| formula | case | method | remark | result |
|---|---|---|---|---|
| the aqueous cleavage of the Ge-Si bond of GeH2(SiH3)-SiH3 (a cluster model of SiGe) by HF2⁻ | 3 further explicit waters, etchant at 1 mol/L, direct path with no adduct | r2SCAN-D4/SMD//B3LYP-D4 | this method missed its lab check; the change with temperature is unreliable; ωB97M-V's barriers for Ge and SiGe are far above those from measured etch rates | base-10 logarithm of the per-bond Eyring rate in s⁻¹ at 80 °C and an etchant concentration of 1 mol L⁻¹ -11.7 |
| Si–N bond cleavage by aqueous OH⁻ in the silicon nitride cluster model Si(NH2)2F-NHSiH3 | 3 additional explicit H₂O, etchant at 1 mol L⁻¹, associative reaction path | LC-ωPBE-D3(BJ)/SMD//B3LYP-D4 | this method missed its lab check; the change with temperature is unreliable; ωB97M-V's Si-N barriers are far below those from measured etch rates | base-10 logarithm of the per-bond Eyring rate in s⁻¹ at 80 °C and an etchant concentration of 1 mol L⁻¹ 2.8 |
| aqueous Si–N hydrolysis of the Si(NHSiH3)2(OH)-NHSiH3 cluster model of SiN_x with water as the attacking species | microsolvated by 3 additional waters, in pure water, direct adduct-free channel | LC-ωPBE-D3(BJ)/SMD//B3LYP-D4 | this method missed its lab check; the change with temperature is unreliable; ωB97M-V's Si-N barriers are far below those from measured etch rates | log10 of the Eyring rate constant per bond (s⁻¹) in pure water at 80 °C -3.6; log10 of the Eyring rate constant per bond (s⁻¹) in pure water at 160 °C -2.2 |
| the aqueous cleavage of the Si-Ge bond of SiH2(GeH3)-GeH3 (a cluster model of SiGe) by water (helped by HF) | 3 further explicit waters, etchant at 1 mol/L, direct path with no adduct | LC-ωPBE-D3(BJ)/SMD//B3LYP-D4 | this method missed its lab check; the change with temperature is unreliable; ωB97M-V's barriers for Ge and SiGe are far above those from measured etch rates | base-10 logarithm of the per-bond Eyring rate in s⁻¹ at 80 °C and an etchant concentration of 1 mol L⁻¹ -8.7 |
| aqueous-phase silicon–nitrogen bond hydrolysis assisted by H3PO4 in silicon nitride modeled as the SiF3-NH2 cluster | 3 additional explicit H₂O, etchant at 1 mol L⁻¹, associative reaction path | r2SCAN-D4/SMD//B3LYP-D4 | this method missed its lab check; the change with temperature is unreliable; ωB97M-V's Si-N barriers are far below those from measured etch rates | base-10 logarithm of the per-bond Eyring rate in s⁻¹ at 80 °C and an etchant concentration of 1 mol L⁻¹ 3.9; base-10 logarithm of the per-bond Eyring rate in s⁻¹ at 160 °C and an etchant concentration of 1 mol L⁻¹ 5.8 |
| the aqueous cleavage of the Si-N bond of Si(OH)3-NH2 (a cluster model of silicon nitride) by OH⁻ with N(CH3)4⁺ | 3 further explicit waters, etchant at 1 mol/L, its parts already together, associative path | PBE0-D3(BJ)/SMD//B3LYP-D4 | this method missed its lab check; the change with temperature is unreliable; ωB97M-V's Si-N barriers are far below those from measured etch rates | log10 of the reaction rate per bond in 1/s from the Eyring equation at 80 °C with the preassociated etchant complex at 1 M 4.7 |
| aqueous cleavage of the Ga-O bond of Ga(OH)2(H2O)-OSn(OH)3 (a cluster model of an oxide of In, Ga, Zn or Sn, such as IGZO or ITO) by OH⁻ | 3 additional explicit water molecules, 1 M etchant, hydrolysis | LC-ωPBE-D3(BJ)/SMD//B3LYP-D4 | this method missed its lab check; the change with temperature is unreliable; the metal has fewer neighbors than in many solids, so may react far more easily than its film; the metal may hold too few waters; ωB97M-V's barriers on metals are below measured ones; forms with a further bridge, which can be much lower, were left out | base-10 logarithm of the per-bond Eyring rate in s⁻¹ at 80 °C and an etchant concentration of 1 mol L⁻¹ 9.2 |
| HF-induced Si–N scission of Si(OSiH3)2(OH)-NHSiH3 (SiON cluster model) in water | 3 additional explicit H₂O, etchant at 1 mol L⁻¹, associative reaction path | PBE0-D3(BJ)/SMD//B3LYP-D4 | this method missed its lab check; the change with temperature is unreliable; ωB97M-V's Si-N barriers are far below those from measured etch rates | base-10 logarithm of the per-bond Eyring rate in s⁻¹ at 80 °C and an etchant concentration of 1 mol L⁻¹ 2.8 |
| the aqueous cleavage of the Si-N bond of Si(NH2)3-NHSiF3 (a cluster model of silicon nitride) by H3PO4 | 3 further explicit waters, etchant at 1 mol/L, associative path | PBE0-D3(BJ)/SMD//B3LYP-D4 | this method missed its lab check; the change with temperature is unreliable; probably overstates the barrier, as another protonated group would leave first; ωB97M-V's Si-N barriers are far below those from measured etch rates | base-10 logarithm of the per-bond Eyring rate in s⁻¹ at 80 °C and an etchant concentration of 1 mol L⁻¹ -4.6; base-10 logarithm of the per-bond Eyring rate in s⁻¹ at 160 °C and an etchant concentration of 1 mol L⁻¹ -1.5 |
| Si-Ge bond breaking by F⁻(aq) in SiGe modeled as a SiH(GeH3)2-GeH3 cluster | 3 additional explicit H₂O, etchant at 1 mol L⁻¹, associative reaction path | ωB97M-V/C-PCM//B3LYP-D4 | this method missed its lab check; the change with temperature is unreliable; ωB97M-V's barriers for Ge and SiGe are far above those from measured etch rates | base-10 logarithm of the per-bond Eyring rate in s⁻¹ at 80 °C and an etchant concentration of 1 mol L⁻¹ -1.1 |
| splitting of TaO(OH)2-OTaO(OH)2 (Ta2O5 model cluster) at the Ta–O bond by H2O2 (its O–O bond remaining unbroken) under aqueous conditions | 1 M etchant, 3 more waters treated explicitly, bond from the metal to the incoming group forms first | LC-ωPBE-D3(BJ)/SMD//B3LYP-D4 | this method missed its lab check; the change with temperature is unreliable; the metal has fewer neighbors than in many solids, so may react far more easily than its film; the metal may hold too few waters; ωB97M-V's barriers on metals are below measured ones; forms with a further bridge, which can be much lower, were left out | base-10 logarithm of the per-bond Eyring rate in s⁻¹ at 80 °C and an etchant concentration of 1 mol L⁻¹ 3.5 |
| aqueous cleavage of the Sb-O bond of Sb(OH)2-OSb(OH)2 (a cluster model of the native oxide of a III-V compound of Sb) by H2O2 (keeping its O-O bond) | 3 additional explicit H₂O, etchant at 1 mol L⁻¹, associative reaction path | r2SCAN-D4/SMD//B3LYP-D4 | this method missed its lab check; the change with temperature is unreliable | base-10 logarithm of the per-bond Eyring rate in s⁻¹ at 80 °C and an etchant concentration of 1 mol L⁻¹ 3.7 |